Calculations on Ca₄Pt [Cmce] with r2SCAN+rVV10 yield a shear modulus of 11.2 GPa, a Young's modulus of 28.9 GPa, a Poisson ratio of 0.29, a density of 3.26 g/cm³, a hydrostatic bulk modulus of 22.7 GPa and a universal anisotropy index of 0.66.

Calculations on half-Heusler LuNiBi with r2SCAN meta-GGA yield an elastic constant (C11) of 185 GPa, an elastic constant (C12) of 47.2 GPa and an elastic constant (C44) of 52.4 GPa.

With r2SCAN meta-GGA, we obtain for Zr3Au2Ga4 [C2/m] a mean Bader charge (Zr) of 1.46 e, a mean Bader charge (Au) of -1.46 e and a mean Bader charge (Ga) of -0.37 e.

With r2SCAN+rVV10, we obtain for CsPbBiCl6 [P312] a distance to the next valence band of 0.14 eV.

Calculations on Li₃MoCl₆ [P3̄1c] with r2SCAN+U yield a magnetisation of 0.17 T.

Calculations on SrScPt₂ [P4/mmm] with r2SCAN meta-GGA yield an interband ε2 (0.5 eV) of 21, an interband ε2 (0.75 eV) of 19, an interband ε2 (1 eV) of 24, an interband ε2 (1.25 eV) of 22, an interband ε2 (1.5 eV) of 19 and an interband ε2 (2 eV) of 12.

Calculations on CeAu2Al2 [P4/nmm] with r2SCAN meta-GGA yield a plasma frequency of 3.70 eV, a rms Fermi velocity of 4.41 ×10⁵ m/s, a resistivity times mean free path of 17.4 ×10⁻¹⁶ Ω m², a lowest plasma frequency of 2.86 eV, a highest plasma frequency of 4.06 eV and a resistivity times mean free path along best axis of 15.1 ×10⁻¹⁶ Ω m².

With r2SCAN shifted to the HSE06 gap+SOC, we obtain for K2PbCl4 [Pbam] an onset of direct absorption at 1 per μm of 4.15 eV, a calculated onset above band gap of 0.39 eV, an onset of direct absorption at 10 per μm of 4.35 eV, a direct absorption at 589 nm of 0.00 per μm and an efficiency of an ideal solar cell 0.5 μm thick by direct absorption of 0.0 %.

With r2SCAN meta-GGA, we obtain for TaPd₂Au₆ [C2/m] a mean Bader charge (Ta) of 1.74 e, a mean Bader charge (Pd) of -0.15 e and a mean Bader charge (Au) of -0.24 e.

With r2SCAN meta-GGA, we obtain for Mg₆InGa₆ [Immm] a colour CIELAB (L*) of 93, a colour CIELAB (a*) of 1, a colour CIELAB (b*) of 1 and a colour CIELAB (C*) of 2.

Calculations on D019 YAl3 [P63/mmc] with r2SCAN meta-GGA yield a permittivity at 633 nm (ε1) of 6.1 and a permittivity at 633 nm (ε2) of 29.

Calculations on 193Ir Mössbauer spectroscopy of HfIr₄Zn₂Sn [P4/mmm] with r2SCAN meta-GGA yield an isomer shift against Ir metal (Ir) of -0.57 mm/s.

Calculations on CrNi₁₂Pt₃ [P4/mmm] with r2SCAN meta-GGA yield a formation energy of -0.05 eV per atom.

Calculations on Y₂Zr₂O₅Se₂ [I4/mmm] with r2SCAN meta-GGA yield a shear modulus of 52.3 GPa, a Young's modulus of 137 GPa, a Poisson ratio of 0.31, a density of 5.18 g/cm³, a hydrostatic bulk modulus of 121 GPa and a universal anisotropy index of 0.84.

Calculations on ScFeCoB2 [I-4m2] with r2SCAN meta-GGA yield a states at the Fermi level per eV per atom of its element (Sc 3d) of 0.41, a states at the Fermi level per eV per atom of its element (Fe 3d) of 0.43, a states at the Fermi level per eV per atom of its element (Co 3d) of 0.56 and a states at the Fermi level per eV per atom of its element (B 2p) of 0.19.

With r2SCAN meta-GGA, we obtain for Cu₂AgIn [Fm3̄m] a formation energy of 0.03 eV per atom.

With r2SCAN meta-GGA, we obtain for HfZrRhIr [F-43m] a wavelength (dip in reflectance) of 520 nm and a reflectance (dip in reflectance) of 30 %.

With r2SCAN meta-GGA, we obtain for La₂Au₂SnGe [P3m1] a volume of 25.3 Å³ per atom.

Calculations on Ca2Pt4ZnSn3 [P-4m2] with r2SCAN meta-GGA yield a states at the Fermi level per eV per atom of its element (Ca 3d) of 0.42, a states at the Fermi level per eV per atom of its element (Pt 5d) of 0.40, a states at the Fermi level per eV per atom of its element (Zn 3d) of 0.010, a states at the Fermi level per eV per atom of its element (Sn 5s) of 0.050 and a states at the Fermi level per eV per atom of its element (Sn 5p) of 0.59.

Calculations on Cs₂PdAuBr₆ [I4/mmm] with r2SCAN+rVV10 yield a states at the Fermi level per eV per atom of its element (Pd 4d) of 0.56, a states at the Fermi level per eV per atom of its element (Au 5d) of 0.13 and a states at the Fermi level per eV per atom of its element (Br 4p) of 0.13.

With r2SCAN meta-GGA, we obtain for Pt₅GeSb [P4/mmm] an electrons per atom (filled shells, Sb 5s) of 1.5, a band centre from the Fermi level (filled shells, Sb 5s) of -11.02 eV, an electrons per atom (filled shells, Sb 5p) of 3.2 and a band centre from the Fermi level (filled shells, Sb 5p) of -5.05 eV.

With r2SCAN meta-GGA, we obtain for Y5Fe2Bi [I4/mcm] a volume of 26.5 Å³ per atom.

Calculations on KSbP2S6 [P21] with r2SCAN meta-GGA yield an elastic constant (C46) of 2.7 GPa.

With r2SCAN meta-GGA, we obtain for Mn₂Au₃Al₃ [P6₃/mcm] a states at the Fermi level of 0.27 per eV per atom.